Ba4PTe2I (I4/mmm)
functional: PBEsol
Debye temperature from elastic constants: 176.7 K

LaSe₂ (Immm), (010)-plane biaxial strain: +0.75%
functional: PBEsol
calculated smallest direct gap: 1.148 eV

KCN (Pmmn)
functional: TM
mean atomic volume: 21.8 Å3/atom

Ca₆ZrSe₈ (Fm3̄m), (001)-plane biaxial strain: -2.25%
functional: HSE06
calculated smallest direct gap: 2.477 eV
elastic strain energy: 10.11 meV per atom
mean in-plane stress σ_∥ (positive = tensile): -2.777 GPa

MgHgSe₂ (I4̄2d)
functional: PBEsol
mean atomic volume: 27.4 Å3/atom

VGaF₆ (R3̄)
functional: PBEsol
mean atomic volume: 12.2 Å3/atom

Ag₉Cu (P4/mmm)
functional: r²SCAN
lowest q = 0 optical phonon frequency ν_opt (minus sign if imaginary): 32.41 cm^-1

In₃GaSeS₃ (Pm)
functional: LDA
remark: doubtful: it includes the strain energy of another functional's geometry
E_form: -0.54 eV/atom